{"compound": "Fe₂S₃N", "space_group": "Pm", "method": "r²SCAN", "ΔH_mix relative to FeN₂ (Pnnm) and FeS₂ (Pnnm) [meV per atom]": 200.4, "polycrystalline Poisson's ratio ν (Hill average)": 0.193, "isotropic aggregate V_P [km s⁻¹]": 8.072, "polycrystalline shear wave velocity [km s⁻¹]": 4.978, "elastic Debye temperature θ_D [K]": 712.1}